Task: estimate the r2SCAN molecular dynamics result for the recoil ejection of SiCl from the surface of pristine Si(100) in the p(2×2) buckled-dimer reconstruction after an uptake of 3.4 HCl nm⁻² (whole SiCl group kicked along the outward surface normal, 3 Si–Si bonds to the surface, group's Si atom 1.95 Å below the topmost atom, 1.18 nm² cell, 0 K) (remark: this method missed its lab check on differences between elements' cohesive energies; the threshold for a recoil of one of its atoms alone could be quite different).
Answer: threshold energy for recoil ejection 9.72 eV and threshold recoil energy / frozen-atom removal energy 1.55

Task: estimate the r2SCAN molecular dynamics result for the recoil ejection of N from the surface of rearranged form of bare β-Si3N4(0001) (kick 50° from the outward normal at a random open azimuth to the N atom, which has 2 N-Si bonds to the surface and is outermost, 1.50 nm² cell at 0 K) (remark: not checked against measurements).
Answer: threshold energy for recoil ejection 10.4 eV and threshold recoil energy / frozen-atom removal energy 1.39

Q: What does r2SCAN molecular dynamics give for the recoil ejection of Br from the surface of initially bare monoclinic HfO2(-111), then modified (O replaced by 2 Br: 3.1 per nm²) (Br knocked outward at 0° to the surface normal, no atom higher, 1 Br-Hf bond to the substrate, 1.31 nm² supercell at 0 K) (remark: not checked against measurements; the fragment may still share charge with the slab where its flight was stopped)?
A: The threshold energy for recoil ejection is 4.82 eV and the threshold recoil energy / frozen-atom removal energy is 0.98.

Task: estimate the r2SCAN molecular dynamics result for the recoil ejection of Br from the surface of initially bare Cu(111), then modified (added Br: 4.6 per nm²) (kick along the outward normal to the Br atom, which has 3 Br-Cu bonds to the surface and lies 0.01 Å below the highest atom, 0.66 nm² cell at 0 K) (remark: this method missed its lab check on differences between elements' cohesive energies).
Answer: threshold energy for recoil ejection 3.45 eV and threshold recoil energy / frozen-atom removal energy 1.06